1. surface step Mo(OH)* + H* → Mo* + H$_{2}$O* on a Mo(321) surface: RPBE//rev-vdW-DF2 (remark: the saddle is only one stage's, and another may be higher; DFT didn't follow the whole path) reaction barrier referenced to the separately adsorbed reactants 1.88 eV
2. reaction Ti(N(CH3)2)* + H* → Ti* + HN(CH3)2* on Al-terminated Al3Ti(110): r²SCAN+rVV10//rev-vdW-DF2 (remark: the same calculation in rev-vdW-DF2 missed its lab check; the program warned about an electronic state; may include the slab's own magnetism; a lower minimum lies just before the saddle) reaction barrier referenced to the separately adsorbed reactants 1.54 eV
3. H$_{2}$* + Cl* → HCl* + H* on Al$_{3}$Ta (110), Al-terminated surface: RPBE//rev-vdW-DF2 reaction barrier referenced to the separately adsorbed reactants 1.46 eV
4. reaction Ti(N(CH3)2)2Cl* + AlH3Cl* → TiH(N(CH3)2)2Cl* + AlH2Cl* on Al-terminated γ-TiAl(110): rev-vdW-DF2 (remark: this method missed its lab check; a bond is so stretched that an adsorbate may be little more than its pieces) reaction barrier referenced to the separately adsorbed reactants 0.34 eV
5. the reaction Ru(hfac)* + H* → Ru* + Hhfac* on Ru(0001), Hhfac: hexafluoroacetylacetone (enol), hfac: hexafluoroacetylacetonate: r²SCAN+rVV10//rev-vdW-DF2 (remark: the same calculation in rev-vdW-DF2 missed its lab check; the saddle is only one stage's, and another may be higher; the barrier may be far too high, as the path may not begin at the reactant's lowest pose; DFT didn't follow the whole path) reaction barrier referenced to the separately adsorbed reactants 2.07 eV
6. reaction NiCl2* + SiI3* → NiCl* + SiClI3* on Ni-terminated δ-Ni2Si(100) (axes b < a < c): r²SCAN+rVV10//rev-vdW-DF2 (remark: the same calculation in rev-vdW-DF2 missed its lab check; the path may rise further; only an estimate, as no saddle converged; further bonds break past the saddle; the top lies below the separated reactants or products) reaction barrier referenced to the separately adsorbed reactants 1.10 eV
7. surface reaction HF* + O* → OH* + F* on the Ir(211) surface: optB88-vdW//rev-vdW-DF2 (remark: the same calculation in rev-vdW-DF2 missed its lab check) reaction barrier referenced to the separately adsorbed reactants 0.04 eV
8. step SiCl(ad) + H(ad) → HCl(ad) + Si(ad) on the Si termination of PtSi(011) in the b < a < c cell setting: r²SCAN+rVV10//rev-vdW-DF2 (remark: the same calculation in rev-vdW-DF2 missed its lab check) reaction barrier referenced to the separately adsorbed reactants 2.03 eV
9. CHCHCHCHCH* + O* -> CHCHCHCCH* + OH* on Cu (111): r²SCAN+rVV10//rev-vdW-DF2 (remark: the same calculation in rev-vdW-DF2 missed its lab check) reaction barrier referenced to the separately adsorbed reactants 1.45 eV
10. Rh(111) surface reaction step Al(CH$_{3}$)$_{3}$Cl(s) + Rh(PF$_{3}$)$_{2}$(s) → Rh(CH$_{3}$)(PF$_{3}$)$_{2}$(s) + Al(CH$_{3}$)$_{2}$Cl(s), with (s) denoting an adsorbed surface species: optB88-vdW//rev-vdW-DF2 (remark: the same calculation in rev-vdW-DF2 missed its lab check; a pose with a barely broken bond is lower; a lower path, on which other bonds change too, may exist; only an estimate, as no saddle converged) reaction barrier referenced to the separately adsorbed reactants 0.44 eV
11. H$_{2}$* + F* → HF* + H* on Mo$_{3}$Si (110), Si-terminated surface: r²SCAN+rVV10//rev-vdW-DF2 (remark: the same calculation in rev-vdW-DF2 missed its lab check) reaction barrier referenced to the separately adsorbed reactants 1.26 eV
12. the reaction Ni(dmap)2* + O* → Ni(CH3N(CH2)CH2CH(CH3)O)(dmap)* + OH* on Ni(111), dmap: 1-dimethylamino-2-propoxide: rev-vdW-DF2 (remark: this method missed its lab check) reaction barrier referenced to the separately adsorbed reactants 1.39 eV
13. reaction Sc(acac)* + H* → Sc* + Hacac* on Sc/Si-terminated ScSi(010) (axes c < a < b), Hacac: acetylacetone (enol), acac: acetylacetonate: RPBE//rev-vdW-DF2 (remark: the program warned about an electronic state; the saddle is only one stage's, and another may be higher; DFT didn't follow the whole path) reaction barrier referenced to the separately adsorbed reactants 3.69 eV
14. HCl_ads + O_ads -> OH_ads + Cl_ads on NiSi(111) (mixed Ni/Si-terminated): optB88-vdW//rev-vdW-DF2 (remark: the same calculation in rev-vdW-DF2 missed its lab check) reaction barrier referenced to the separately adsorbed reactants 0.02 eV
15. the reaction NH3* + Br* → NH2* + HBr* on Si-terminated TaSi2(10-12): optB88-vdW//rev-vdW-DF2 (remark: the same calculation in rev-vdW-DF2 missed its lab check) reaction barrier referenced to the separately adsorbed reactants 1.34 eV
16. conversion of H$_{2}$O* + Cl* to HCl* + OH* on the Si termination of C49-TiSi$_{2}$(021) (cell axes a < c < b): rev-vdW-DF2 (remark: this method missed its lab check) reaction barrier referenced to the separately adsorbed reactants 0.70 eV
17. CHCHCHCHCH* + O* -> CHCHCHCHC* + OH* on Co (0001): RPBE//rev-vdW-DF2 reaction barrier referenced to the separately adsorbed reactants 1.06 eV